DFT results

Compound, Theory, Density [g/cm³], Energy above competing phases [meV/atom], Cohesive energy [eV/atom], States at Fermi level [per eV per atom], measured
CrB-type niobium monoboride, r2SCAN, 7.54, -49, 7.14, 0.23, "density 7570 kg/m³, or 7.57 g/cm³ (δ, CrB type)"